DFT results

Compound, Space group, Functional, Result
Nb2Ta2C3, C2/m, r2SCAN meta-GGA, quadrupole coupling size (Nb) 13.7 MHz; highest NQR line (Nb) 2.29 MHz
Pd3MnBi2O8, P-1, r²SCAN+U, quadrupole coupling size (Mn) 16.7 MHz; highest NQR line (Mn) 4.90 MHz
AcTeBr, Pnma, r²SCAN+rVV10, quadrupole coupling size (Br) 59.4 MHz; highest NQR line (Br) 29.9 MHz
Al2NdGe2, P-3m1, r2SCAN meta-GGA, quadrupole coupling size (Ge) 9.83 MHz; highest NQR line (Ge) 1.64 MHz
AuCdFrS2, Cmme, r²SCAN+rVV10, quadrupole coupling size (S) 7.28 MHz; highest NQR line (S) 3.76 MHz
TcK2I2Br4, C2/m, r²SCAN+rVV10, quadrupole coupling size (Tc) 4.33 MHz; highest NQR line (Tc) 0.721 MHz; field gradient Vzz (I) 47.3 ×10²¹ V/m²; field gradient's asymmetry (I) 0.01; quadrupole coupling size (I) 787 MHz; highest NQR line (I) 236 MHz
KHSe3, P-1, r²SCAN+rVV10, quadrupole coupling size (H) 0.110 MHz; highest NQR line (H) 0.086 MHz
C4H8MgN2O8S, P-1, r²SCAN+rVV10, quadrupole coupling size (S) 37.1 MHz; highest NQR line (S) 18.9 MHz
InScMnF6, P312, r²SCAN+U, quadrupole coupling size (Sc) 6.27 MHz; highest NQR line (Sc) 1.34 MHz; field gradient Vzz (In) -1.05 ×10²¹ V/m²; field gradient's asymmetry (In) 0.00; quadrupole coupling size (In) 19.6 MHz; highest NQR line (In) 3.27 MHz
Re2K3NCl10, I4/mmm, r²SCAN+rVV10, quadrupole coupling size (N) 2.69 MHz; highest NQR line (N) 2.02 MHz
CuNi3Sr2As4, P-4m2, r2SCAN meta-GGA, quadrupole coupling size (Cu) 3.31 MHz; highest NQR line (Cu) 1.65 MHz
AlGa2Ti9, P4/mmm, r2SCAN meta-GGA, quadrupole coupling size (Al) 0.960 MHz; highest NQR line (Al) 0.288 MHz
Ga2MgP2, P63/mmc, r2SCAN meta-GGA, quadrupole coupling size (Ga) 25.9 MHz; highest NQR line (Ga) 13.0 MHz; field gradient Vzz (P) -1.35 ×10²¹ V/m²; field gradient's asymmetry (P) 0.00
Bi2NiLa, P4/nmm, r²SCAN+rVV10, quadrupole coupling size (Ni) 3.12 MHz; highest NQR line (Ni) 1.56 MHz
Sm2Ni2In, Cmmm, r2SCAN meta-GGA, quadrupole coupling size (In) 199 MHz; highest NQR line (In) 32.9 MHz
TiMg3SrN4, I41/a, r2SCAN meta-GGA, quadrupole coupling size (Ti) 28.7 MHz; highest NQR line (Ti) 5.87 MHz
C12H12ClCuN5O6, P-1, r²SCAN+rVV10, quadrupole coupling size (Cl) 0.904 MHz; highest NQR line (Cl) 0.488 MHz
RuMnZr2, P4/mmm, r2SCAN meta-GGA, quadrupole coupling size (Mn) 5.19 MHz; highest NQR line (Mn) 1.56 MHz; field gradient Vzz (Ru) -2.20 ×10²¹ V/m²; field gradient's asymmetry (Ru) 0.00; quadrupole coupling size (Ru) 24.5 MHz; highest NQR line (Ru) 7.35 MHz
KNa2Hg4, I4/mmm, r2SCAN meta-GGA, quadrupole coupling size (Na) 0.999 MHz; highest NQR line (Na) 0.499 MHz
Zr3MnCs2O8, R3m, r²SCAN+U, quadrupole coupling size (Zr) 51.0 MHz; highest NQR line (Zr) 15.3 MHz
BaCoIrGe2, I-4m2, r2SCAN meta-GGA, quadrupole coupling size (Co) 32.8 MHz; highest NQR line (Co) 7.03 MHz; field gradient Vzz (Ge) 4.11 ×10²¹ V/m²; field gradient's asymmetry (Ge) 0.90; quadrupole coupling size (Ge) 19.5 MHz; highest NQR line (Ge) 3.03 MHz
GaZn4Ag3Sr2, P-4m2, r2SCAN meta-GGA, quadrupole coupling size (Ga) 12.0 MHz; highest NQR line (Ga) 6.02 MHz
Pu3KRb4O12, I4/m, r²SCAN+U, quadrupole coupling size (K) 0.623 MHz; highest NQR line (K) 0.311 MHz
PdMnNaO4, Imma, r²SCAN+U, quadrupole coupling size (Mn) 38.1 MHz; highest NQR line (Mn) 10.4 MHz